Simulation summary

| crystal | system | theory | remark | result |
|---|---|---|---|---|
| amorphous In-Ga-Zn-O (In:Ga:Zn = 1:3:6) | O atom (bonded to 2 Ga and 1 Zn; 3.03 Å from the defect) at an O vacancy holding one H (charge +1; as H on metal; the missing O was bonded to 4 Zn; nearest metals Zn at 2.0 Å, Zn at 2.0 Å, Zn at 2.9 Å, Zn at 2.9 Å and Zn at 3.3 Å) | r2SCAN | such values missed their lab check; a learned potential made the glass | ¹⁷O C_Q 5.78 MHz; asymmetry η_Q of the quadrupole coupling tensor 0.25 |
| amorphous oxide of In and Zn in the atomic ratio 2:1 | O atom (bonded to 4 In; 3.00 Å from the defect) at an O vacancy with one H 3.7 Å away (charge -1; as H on metal; the missing O was bonded to 1 In and 2 Zn; the metals nearest to the vacant site are Zn at 1.7 Å, In at 1.8 Å, Zn at 1.8 Å, Zn at 3.0 Å and In at 3.4 Å) | LAK on r2SCAN geometries | such values missed their lab check; a learned potential made the glass; it may ionize in a larger cell; metals trap two of the electrons, and in HSE06 such forms are almost never as stable as charge +1 | ¹⁷O C_Q -1.89 MHz |
| amorphous Ga-Zn oxide (Ga:Zn = 1:1) | O atom (bonded to 2 Ga and 1 Zn at 1.80 to 2.05 Å), defect-free, quenched sample 6 | r2SCAN with semicore states | such values missed their lab check; a learned potential made the glass | ¹⁷O C_Q 4.97 MHz |
| amorphous oxide of In and Ga in the atomic ratio 1:5 | O atom (bonded to 1 In and 2 Ga at 1.82 to 2.08 Å) (the lower in coupling of 2 such), quenched structure 5, no defects | r2SCAN with semicore states | such values missed their lab check; a learned potential made the glass | ¹⁷O C_Q 3.25 MHz |
| amorphous In-Ga-Zn-O (In:Ga:Zn = 2:1:3) | O atom (bonded to 1 In, 1 Ga and 2 Zn; 3.65 Å from the defect) at interstitial H (charge +1; as a hydroxyl; nearest metals Zn at 2.4 Å, Zn at 2.4 Å, In at 2.5 Å, In at 2.6 Å and In at 2.7 Å) | LAK on r2SCAN geometries | such values missed their lab check; a learned potential made the glass; the sign means little, as η is near 1 | ¹⁷O C_Q 1.77 MHz |
| amorphous In-Ga-Zn-O (In:Ga:Zn = 1:4:1) | O atom (bonded to 2 Ga and 1 Zn; 3.90 Å from the defect) at an O vacancy holding one H (charge -1; as H on metal; the missing O was bonded to 1 In, 1 Ga and 1 Zn; nearest metals Ga at 1.7 Å, In at 2.0 Å, Zn at 2.2 Å, Ga at 3.2 Å and Ga at 3.7 Å) | r2SCAN | such values missed their lab check; a learned potential made the glass; metals trap two of the electrons, and in HSE06 such forms are almost never as stable as charge +1 | ¹⁷O C_Q 6.13 MHz; asymmetry η_Q of the quadrupole coupling tensor 0.83 |
| amorphous oxide of Ga and Zn in the atomic ratio 2:1 | O atom (bonded to 2 Ga and 1 Zn at 1.84 to 1.94 Å), quenched structure 3, no defects | r2SCAN with semicore states | such values missed their lab check; a learned potential made the glass | ¹⁷O C_Q 6.16 MHz |
| amorphous In₂O₃ (a-In₂O₃) | O atom (bonded to 3 In at 2.05 to 2.11 Å), quenched structure 5, no defects | r2SCAN with semicore states | such values missed their lab check; a learned potential made the glass | ¹⁷O C_Q 5.39 MHz |
| amorphous InGaZnO4 of low density (5.24 g/cm³) | O atom (bonded to 1 In, 1 Ga and 2 Zn; 3.83 Å from the defect) at interstitial H (charge +1; as a hydroxyl; nearest metals Zn at 2.5 Å, In at 2.7 Å, Zn at 3.0 Å, Zn at 3.1 Å and Ga at 3.4 Å) | LAK on r2SCAN geometries | such values missed their lab check; a learned potential made the glass; includes a lasting rearrangement of the glass | ¹⁷O C_Q -1.11 MHz |
| amorphous oxide of In and Ga in the atomic ratio 1:1 | O atom (bonded to 2 In and 1 Ga at 1.82 to 2.09 Å), quenched structure 8, no defects | r2SCAN with semicore states | such values missed their lab check; a learned potential made the glass | ¹⁷O C_Q 4.88 MHz |
| amorphous oxide of Ga and Zn in the atomic ratio 5:1 | O atom (bonded to 2 Ga and 1 Zn; 2.79 Å from the defect) at interstitial H (charge -1; as H on metal; nearest metals Ga at 1.6 Å, Ga at 2.7 Å, Ga at 3.2 Å, Ga at 3.2 Å and Zn at 3.4 Å) | r2SCAN | such values missed their lab check; a learned potential made the glass; usually not the lowest form at this charge; includes a lasting rearrangement of the glass | ¹⁷O C_Q 4.19 MHz; asymmetry η_Q of the quadrupole coupling tensor 0.60 |
| amorphous In-Ga-Zn-O (In:Ga:Zn = 2:3:1) | O atom (bonded to 1 In, 2 Ga and 1 Zn; 2.86 Å from the defect) at interstitial H (charge -1; as a hydroxyl; nearest metals Ga at 2.3 Å, In at 2.8 Å, In at 2.8 Å, In at 2.9 Å and Ga at 2.9 Å) | r2SCAN | such values missed their lab check; a learned potential made the glass; metals trap two of the electrons, and in HSE06 such forms are almost never as stable as charge +1; includes a lasting rearrangement of the glass | ¹⁷O C_Q 2.82 MHz; asymmetry η_Q of the quadrupole coupling tensor 0.35 |